DFT results

Q: What does Boltzmann equation in PET-MAD, on a structure that the potential relaxed and DFT didn't give for LiSrN in Pnma (temperature: 300)?
A: The share of the lattice thermal conductivity that is tunnelling between modes at 300 K by the Boltzmann equation in a learned potential is 5.00 %, the share of the heat-carrying phonons' scattering that is by four-phonon collisions at 300 K by the Boltzmann equation in a learned potential is 6.0 %, the free path beyond which half of the heat is carried at 300 K by the Boltzmann equation in a learned potential is 21.9 nm, the lattice thermal conductivity along a at 300 K by the Boltzmann equation in a learned potential is 4.48 W/(m K), the lattice thermal conductivity along b at 300 K by the Boltzmann equation in a learned potential is 8.73 W/(m K) and the lattice thermal conductivity along c at 300 K by the Boltzmann equation in a learned potential is 4.35 W/(m K).

Task: estimate the Boltzmann equation in PET-MAD, on a structure that the potential relaxed and DFT didn't result for PbSn2TeSe2 in Pnma (temperature: 300).
Answer: share of the lattice thermal conductivity that is tunnelling between modes at 300 K by the Boltzmann equation in a learned potential 16.92 %, share of the heat-carrying phonons' scattering that is by four-phonon collisions at 300 K by the Boltzmann equation in a learned potential 11.6 %, free path beyond which half of the heat is carried at 300 K by the Boltzmann equation in a learned potential 12.0 nm, lattice thermal conductivity along a at 300 K by the Boltzmann equation in a learned potential 0.37 W/(m K), lattice thermal conductivity along b at 300 K by the Boltzmann equation in a learned potential 1.58 W/(m K) and lattice thermal conductivity along c at 300 K by the Boltzmann equation in a learned potential 0.79 W/(m K)

Q: What does Boltzmann equation in PET-MAD, on a structure that the potential relaxed and DFT didn't give for RbZnGaAl2P4 in R3m (temperature: 300)?
A: The share of the lattice thermal conductivity that is tunnelling between modes at 300 K by the Boltzmann equation in a learned potential is 0.93 %, the share of the heat-carrying phonons' scattering that is by four-phonon collisions at 300 K by the Boltzmann equation in a learned potential is 14.1 %, the free path beyond which half of the heat is carried at 300 K by the Boltzmann equation in a learned potential is 27.2 nm, the lattice thermal conductivity along a at 300 K by the Boltzmann equation in a learned potential is 12.50 W/(m K), the lattice thermal conductivity along b at 300 K by the Boltzmann equation in a learned potential is 12.50 W/(m K) and the lattice thermal conductivity along c at 300 K by the Boltzmann equation in a learned potential is 1.69 W/(m K).

Task: estimate the Boltzmann equation in PET-MAD, on a structure that the potential relaxed and DFT didn't result for cubic YOF in F-43m (temperature: 300).
Answer: share of the lattice thermal conductivity that is tunnelling between modes at 300 K by the Boltzmann equation in a learned potential 4.00 %, share of the heat-carrying phonons' scattering that is by four-phonon collisions at 300 K by the Boltzmann equation in a learned potential 7.0 %, free path beyond which half of the heat is carried at 300 K by the Boltzmann equation in a learned potential 18.9 nm, lattice thermal conductivity along a at 300 K by the Boltzmann equation in a learned potential 11.70 W/(m K), lattice thermal conductivity along b at 300 K by the Boltzmann equation in a learned potential 11.70 W/(m K) and lattice thermal conductivity along c at 300 K by the Boltzmann equation in a learned potential 11.70 W/(m K)

Q: What does Boltzmann equation in PET-MAD, on a structure that the potential relaxed and DFT didn't give for Mg3BeSe4 in I-42m (temperature: 300)?
A: The share of the lattice thermal conductivity that is tunnelling between modes at 300 K by the Boltzmann equation in a learned potential is 0.56 %, the share of the heat-carrying phonons' scattering that is by four-phonon collisions at 300 K by the Boltzmann equation in a learned potential is 11.4 %, the free path beyond which half of the heat is carried at 300 K by the Boltzmann equation in a learned potential is 170.0 nm, the lattice thermal conductivity along a at 300 K by the Boltzmann equation in a learned potential is 21.05 W/(m K), the lattice thermal conductivity along b at 300 K by the Boltzmann equation in a learned potential is 21.05 W/(m K) and the lattice thermal conductivity along c at 300 K by the Boltzmann equation in a learned potential is 18.90 W/(m K).

Task: estimate the Boltzmann equation in PET-MAD, on a structure that the potential relaxed and DFT didn't result for NaSrVSiO6 in F-43m (temperature: 300, grain: 20).
Answer: share of the lattice thermal conductivity that is tunnelling between modes at 300 K by the Boltzmann equation in a learned potential 16.25 %, share of the heat-carrying phonons' scattering that is by four-phonon collisions at 300 K by the Boltzmann equation in a learned potential 13.1 %, free path beyond which half of the heat is carried at 300 K by the Boltzmann equation in a learned potential 6.2 nm, lattice thermal conductivity along a at 300 K by the Boltzmann equation in a learned potential 6.18 W/(m K), lattice thermal conductivity along b at 300 K by the Boltzmann equation in a learned potential 6.18 W/(m K) and lattice thermal conductivity along c at 300 K by the Boltzmann equation in a learned potential 6.18 W/(m K)

Task: estimate the Boltzmann equation in PET-MAD, on a structure that the potential relaxed and DFT didn't result for Tl3YO6 in Ia-3 (temperature: 300, grain: 50).
Answer: share of the lattice thermal conductivity that is tunnelling between modes at 300 K by the Boltzmann equation in a learned potential 17.86 %, share of the heat-carrying phonons' scattering that is by four-phonon collisions at 300 K by the Boltzmann equation in a learned potential 5.0 %, free path beyond which half of the heat is carried at 300 K by the Boltzmann equation in a learned potential 60.5 nm, lattice thermal conductivity along a at 300 K by the Boltzmann equation in a learned potential 3.80 W/(m K), lattice thermal conductivity along b at 300 K by the Boltzmann equation in a learned potential 3.80 W/(m K) and lattice thermal conductivity along c at 300 K by the Boltzmann equation in a learned potential 3.80 W/(m K)

Task: estimate the Boltzmann equation in PET-MAD, on a structure that the potential relaxed and DFT didn't result for zinc aluminate in Fd-3m (temperature: 300).
Answer: share of the lattice thermal conductivity that is tunnelling between modes at 300 K by the Boltzmann equation in a learned potential 3.44 %, share of the heat-carrying phonons' scattering that is by four-phonon collisions at 300 K by the Boltzmann equation in a learned potential 2.4 %, free path beyond which half of the heat is carried at 300 K by the Boltzmann equation in a learned potential 82.5 nm, lattice thermal conductivity along a at 300 K by the Boltzmann equation in a learned potential 25.83 W/(m K), lattice thermal conductivity along b at 300 K by the Boltzmann equation in a learned potential 25.83 W/(m K) and lattice thermal conductivity along c at 300 K by the Boltzmann equation in a learned potential 25.83 W/(m K)
Experimentally, it has a thermal conductivity of 27.3 W/(m K) (ceramic, 97.0% dense, xenon flash).

Task: estimate the Boltzmann equation in PET-MAD, on a structure that the potential relaxed and DFT didn't result for GaAlGeSiAs2 in P3m1 (temperature: 300).
Answer: share of the lattice thermal conductivity that is tunnelling between modes at 300 K by the Boltzmann equation in a learned potential 0.36 %, share of the heat-carrying phonons' scattering that is by four-phonon collisions at 300 K by the Boltzmann equation in a learned potential 10.2 %, free path beyond which half of the heat is carried at 300 K by the Boltzmann equation in a learned potential 214.0 nm, lattice thermal conductivity along a at 300 K by the Boltzmann equation in a learned potential 47.45 W/(m K), lattice thermal conductivity along b at 300 K by the Boltzmann equation in a learned potential 47.45 W/(m K) and lattice thermal conductivity along c at 300 K by the Boltzmann equation in a learned potential 39.39 W/(m K)

Task: estimate the Boltzmann equation in PET-MAD, on a structure that the potential relaxed and DFT didn't result for CdGa2O4 in Fd-3m (temperature: 300).
Answer: share of the lattice thermal conductivity that is tunnelling between modes at 300 K by the Boltzmann equation in a learned potential 7.00 %, share of the heat-carrying phonons' scattering that is by four-phonon collisions at 300 K by the Boltzmann equation in a learned potential 4.0 %, free path beyond which half of the heat is carried at 300 K by the Boltzmann equation in a learned potential 54.4 nm, lattice thermal conductivity along a at 300 K by the Boltzmann equation in a learned potential 10.27 W/(m K), lattice thermal conductivity along b at 300 K by the Boltzmann equation in a learned potential 10.27 W/(m K) and lattice thermal conductivity along c at 300 K by the Boltzmann equation in a learned potential 10.27 W/(m K)

Task: estimate the Boltzmann equation in PET-MAD, on a structure that the potential relaxed and DFT didn't result for zinc selenide in F-43m (temperature: 300, grain: 20).
Answer: share of the lattice thermal conductivity that is tunnelling between modes at 300 K by the Boltzmann equation in a learned potential 0.96 %, share of the heat-carrying phonons' scattering that is by four-phonon collisions at 300 K by the Boltzmann equation in a learned potential 15.8 %, free path beyond which half of the heat is carried at 300 K by the Boltzmann equation in a learned potential 139.7 nm, lattice thermal conductivity along a at 300 K by the Boltzmann equation in a learned potential 21.61 W/(m K), lattice thermal conductivity along b at 300 K by the Boltzmann equation in a learned potential 21.61 W/(m K) and lattice thermal conductivity along c at 300 K by the Boltzmann equation in a learned potential 21.61 W/(m K)
When it is measured, the thermal conductivity is 18 W/(m K) (cubic, single crystal) and the thermal conductivity is 18 W/(m K) (polycrystal, CVD).

Q: What does Boltzmann equation in PET-MAD, on a structure that the potential relaxed and DFT didn't give for Be2AlPN4 in I-42m (temperature: 300)?
A: The share of the lattice thermal conductivity that is tunnelling between modes at 300 K by the Boltzmann equation in a learned potential is 0.14 %, the share of the heat-carrying phonons' scattering that is by four-phonon collisions at 300 K by the Boltzmann equation in a learned potential is 2.0 %, the free path beyond which half of the heat is carried at 300 K by the Boltzmann equation in a learned potential is 147.7 nm, the lattice thermal conductivity along a at 300 K by the Boltzmann equation in a learned potential is 134.50 W/(m K), the lattice thermal conductivity along b at 300 K by the Boltzmann equation in a learned potential is 134.50 W/(m K) and the lattice thermal conductivity along c at 300 K by the Boltzmann equation in a learned potential is 97.39 W/(m K).

Task: estimate the Boltzmann equation in PET-MAD, on a structure that the potential relaxed and DFT didn't result for LiCu2TaTe4 in P-42m (temperature: 300).
Answer: share of the lattice thermal conductivity that is tunnelling between modes at 300 K by the Boltzmann equation in a learned potential 1.03 %, share of the heat-carrying phonons' scattering that is by four-phonon collisions at 300 K by the Boltzmann equation in a learned potential 11.4 %, free path beyond which half of the heat is carried at 300 K by the Boltzmann equation in a learned potential 82.8 nm, lattice thermal conductivity along a at 300 K by the Boltzmann equation in a learned potential 6.57 W/(m K), lattice thermal conductivity along b at 300 K by the Boltzmann equation in a learned potential 6.57 W/(m K) and lattice thermal conductivity along c at 300 K by the Boltzmann equation in a learned potential 1.44 W/(m K)

Task: estimate the Boltzmann equation in PET-MAD, on a structure that the potential relaxed and DFT didn't result for AgInSi2As4 in I-4 (temperature: 300, grain: 50).
Answer: share of the lattice thermal conductivity that is tunnelling between modes at 300 K by the Boltzmann equation in a learned potential 1.93 %, share of the heat-carrying phonons' scattering that is by four-phonon collisions at 300 K by the Boltzmann equation in a learned potential 16.9 %, free path beyond which half of the heat is carried at 300 K by the Boltzmann equation in a learned potential 87.3 nm, lattice thermal conductivity along a at 300 K by the Boltzmann equation in a learned potential 4.81 W/(m K), lattice thermal conductivity along b at 300 K by the Boltzmann equation in a learned potential 4.81 W/(m K) and lattice thermal conductivity along c at 300 K by the Boltzmann equation in a learned potential 3.88 W/(m K)

Q: What does Boltzmann equation in PET-MAD, on a structure that the potential relaxed and DFT didn't give for CaSnB2O6 in R-3 (temperature: 300)?
A: The share of the lattice thermal conductivity that is tunnelling between modes at 300 K by the Boltzmann equation in a learned potential is 3.00 %, the share of the heat-carrying phonons' scattering that is by four-phonon collisions at 300 K by the Boltzmann equation in a learned potential is 4.0 %, the free path beyond which half of the heat is carried at 300 K by the Boltzmann equation in a learned potential is 49.2 nm, the lattice thermal conductivity along a at 300 K by the Boltzmann equation in a learned potential is 12.40 W/(m K), the lattice thermal conductivity along b at 300 K by the Boltzmann equation in a learned potential is 12.40 W/(m K) and the lattice thermal conductivity along c at 300 K by the Boltzmann equation in a learned potential is 7.84 W/(m K).

Q: What does Boltzmann equation in PET-MAD, on a structure that the potential relaxed and DFT didn't give for TiGeO4 in I-4m2 (temperature: 300)?
A: The share of the lattice thermal conductivity that is tunnelling between modes at 300 K by the Boltzmann equation in a learned potential is 2.13 %, the share of the heat-carrying phonons' scattering that is by four-phonon collisions at 300 K by the Boltzmann equation in a learned potential is 3.8 %, the free path beyond which half of the heat is carried at 300 K by the Boltzmann equation in a learned potential is 38.8 nm, the lattice thermal conductivity along a at 300 K by the Boltzmann equation in a learned potential is 19.73 W/(m K), the lattice thermal conductivity along b at 300 K by the Boltzmann equation in a learned potential is 19.73 W/(m K) and the lattice thermal conductivity along c at 300 K by the Boltzmann equation in a learned potential is 16.66 W/(m K).

Q: What does Boltzmann equation in PET-MAD, on a structure that the potential relaxed and DFT didn't give for lanthanum oxytelluride in P-3m1 (temperature: 300)?
A: The share of the lattice thermal conductivity that is tunnelling between modes at 300 K by the Boltzmann equation in a learned potential is 2.00 %, the share of the heat-carrying phonons' scattering that is by four-phonon collisions at 300 K by the Boltzmann equation in a learned potential is 7.0 %, the free path beyond which half of the heat is carried at 300 K by the Boltzmann equation in a learned potential is 26.2 nm, the lattice thermal conductivity along a at 300 K by the Boltzmann equation in a learned potential is 6.70 W/(m K), the lattice thermal conductivity along b at 300 K by the Boltzmann equation in a learned potential is 6.70 W/(m K) and the lattice thermal conductivity along c at 300 K by the Boltzmann equation in a learned potential is 8.51 W/(m K).

Task: estimate the Boltzmann equation in PET-MAD, on a structure that the potential relaxed and DFT didn't result for α-AlF3 in R-3c (temperature: 300).
Answer: share of the lattice thermal conductivity that is tunnelling between modes at 300 K by the Boltzmann equation in a learned potential 2.94 %, share of the heat-carrying phonons' scattering that is by four-phonon collisions at 300 K by the Boltzmann equation in a learned potential 8.2 %, free path beyond which half of the heat is carried at 300 K by the Boltzmann equation in a learned potential 11.9 nm, lattice thermal conductivity along a at 300 K by the Boltzmann equation in a learned potential 17.13 W/(m K), lattice thermal conductivity along b at 300 K by the Boltzmann equation in a learned potential 17.13 W/(m K) and lattice thermal conductivity along c at 300 K by the Boltzmann equation in a learned potential 23.76 W/(m K)
In the lab, AlF3 (phase not stated) shows a thermal conductivity of 0.31 W/(m K) (cross-plane, 0.194-0.544 um film on sapphire).

Q: What does Boltzmann equation in PET-MAD, on a structure that the potential relaxed and DFT didn't give for lead titanate in Cmc2_1 (temperature: 300)?
A: The share of the lattice thermal conductivity that is tunnelling between modes at 300 K by the Boltzmann equation in a learned potential is 6.78 %, the share of the heat-carrying phonons' scattering that is by four-phonon collisions at 300 K by the Boltzmann equation in a learned potential is 9.4 %, the free path beyond which half of the heat is carried at 300 K by the Boltzmann equation in a learned potential is 12.1 nm, the lattice thermal conductivity along a at 300 K by the Boltzmann equation in a learned potential is 2.70 W/(m K), the lattice thermal conductivity along b at 300 K by the Boltzmann equation in a learned potential is 2.03 W/(m K) and the lattice thermal conductivity along c at 300 K by the Boltzmann equation in a learned potential is 7.16 W/(m K).
Experimentally, PbTiO3 (P4mm) has a thermal conductivity of 2 W/(m K) (single crystal).

Q: What does Boltzmann equation in PET-OMat, on a structure that the potential relaxed and DFT didn't give for NiPd4O5 in P-1 (temperature: 300)?
A: The share of the lattice thermal conductivity that is tunnelling between modes at 300 K by the Boltzmann equation in a learned potential is 0.97 %, the share of the heat-carrying phonons' scattering that is by four-phonon collisions at 300 K by the Boltzmann equation in a learned potential is 10.6 %, the free path beyond which half of the heat is carried at 300 K by the Boltzmann equation in a learned potential is 152.8 nm, the lattice thermal conductivity along a at 300 K by the Boltzmann equation in a learned potential is 39.10 W/(m K), the lattice thermal conductivity along b at 300 K by the Boltzmann equation in a learned potential is 36.47 W/(m K) and the lattice thermal conductivity along c at 300 K by the Boltzmann equation in a learned potential is 42.99 W/(m K).

Q: What does Boltzmann equation in PET-MAD, on a structure that the potential relaxed and DFT didn't give for Li2ZnTiO4 in I-4 (temperature: 300)?
A: The share of the lattice thermal conductivity that is tunnelling between modes at 300 K by the Boltzmann equation in a learned potential is 1.46 %, the share of the heat-carrying phonons' scattering that is by four-phonon collisions at 300 K by the Boltzmann equation in a learned potential is 5.8 %, the free path beyond which half of the heat is carried at 300 K by the Boltzmann equation in a learned potential is 44.8 nm, the lattice thermal conductivity along a at 300 K by the Boltzmann equation in a learned potential is 11.33 W/(m K), the lattice thermal conductivity along b at 300 K by the Boltzmann equation in a learned potential is 11.33 W/(m K) and the lattice thermal conductivity along c at 300 K by the Boltzmann equation in a learned potential is 12.92 W/(m K).

Task: estimate the Boltzmann equation in PET-MAD, on a structure that the potential relaxed and DFT didn't result for LuVIr2SbAs in P-4m2 (temperature: 300).
Answer: share of the lattice thermal conductivity that is tunnelling between modes at 300 K by the Boltzmann equation in a learned potential 1.54 %, share of the heat-carrying phonons' scattering that is by four-phonon collisions at 300 K by the Boltzmann equation in a learned potential 4.2 %, free path beyond which half of the heat is carried at 300 K by the Boltzmann equation in a learned potential 44.8 nm, lattice thermal conductivity along a at 300 K by the Boltzmann equation in a learned potential 5.60 W/(m K), lattice thermal conductivity along b at 300 K by the Boltzmann equation in a learned potential 5.60 W/(m K) and lattice thermal conductivity along c at 300 K by the Boltzmann equation in a learned potential 4.59 W/(m K)

Q: What does Boltzmann equation in PET-MAD, on a structure that the potential relaxed and DFT didn't give for LiGaGeSi2As2 in R3m (temperature: 300)?
A: The share of the lattice thermal conductivity that is tunnelling between modes at 300 K by the Boltzmann equation in a learned potential is 1.32 %, the share of the heat-carrying phonons' scattering that is by four-phonon collisions at 300 K by the Boltzmann equation in a learned potential is 12.3 %, the free path beyond which half of the heat is carried at 300 K by the Boltzmann equation in a learned potential is 99.4 nm, the lattice thermal conductivity along a at 300 K by the Boltzmann equation in a learned potential is 24.84 W/(m K), the lattice thermal conductivity along b at 300 K by the Boltzmann equation in a learned potential is 24.84 W/(m K) and the lattice thermal conductivity along c at 300 K by the Boltzmann equation in a learned potential is 5.33 W/(m K).

Task: estimate the Boltzmann equation in PET-OMat, on a structure that the potential relaxed and DFT didn't result for HgNiO2 in R-3m (temperature: 300).
Answer: share of the lattice thermal conductivity that is tunnelling between modes at 300 K by the Boltzmann equation in a learned potential 0.65 %, share of the heat-carrying phonons' scattering that is by four-phonon collisions at 300 K by the Boltzmann equation in a learned potential 7.3 %, free path beyond which half of the heat is carried at 300 K by the Boltzmann equation in a learned potential 67.7 nm, lattice thermal conductivity along a at 300 K by the Boltzmann equation in a learned potential 14.07 W/(m K), lattice thermal conductivity along b at 300 K by the Boltzmann equation in a learned potential 14.07 W/(m K) and lattice thermal conductivity along c at 300 K by the Boltzmann equation in a learned potential 28.41 W/(m K)